DFT results

free-standing Hf0.5Zr0.5O2 slab (parent phase: polar orthorhombic Pca21, orientation: (100), cation layers: 6), polar axis c, Hf and Zr in alternate planes, 1×2 cell, bare, doped with 1 Ta for Hf and 1 N for O per 51 Å² cell, dopants in the middle layers | r2SCAN+rVV10 (remark: not checked against measurements; the doped film is only metastable) | ΔE_sol for host + monoclinic TaON → doped host + monoclinic HfO2: 0.527 eV per Ta